DFT results

PBE0-D3(BJ)//ωB97X-D3(BJ) predicts that the loss of H⁻ from TeH(SH) on gas-phase electron attachment to leave neutral Te(SH) (remark: not checked against measurements) has a reaction threshold energy from thermochemistry at 0 K of 1.90 eV.
scalar-relativistic PBE0 predicts that a free pair of neutral iron and bromine atoms (energies in the center-of-mass system, classical scattering by the repulsive branch of the lowest state identified) (remark: not checked against measurements) has an elastic momentum-transfer cross section Q$_m$ at 100 eV of 3.76 Å², an elastic momentum-transfer cross section Q$_m$ at 300 eV of 2.36 Å², an elastic momentum-transfer cross section Q$_m$ at 1000 eV of 1.27 Å² and an elastic momentum-transfer cross section Q$_m$ at 3000 eV of 0.634 Å².
LAK + Landauer transport gives bcc-W(110)/O/bcc-W(110) with an interfacial O areal density of 3.5 nm⁻² (stacking from bottom to top, close-packed rows parallel) (remark: the same calculation in r2SCAN missed its lab check on sharp joins of pure metals; an idealized interface) a RA of 0.629 fΩ m², a ⟨R⟩, average electron reflection probability of 30.5 % and a ballistic Landauer conductance per unit area of 0.4844 ×10¹⁵ S/m².
GGA-PBEsol predicts that cleavage along a (0001) plane doped with Re at Co sites in Co (cobalt metal) (P6$_3$/mmc, #194) (1 Re per 4 primitive in-plane unit cells (planar density 4.78 × 10¹⁴ cm⁻²), electrically neutral cell, cleaved between layers initially 1.98 Å apart, Re on the relaxed fracture surface) has a vacuum work function (of the face with Re) of 5.35 eV.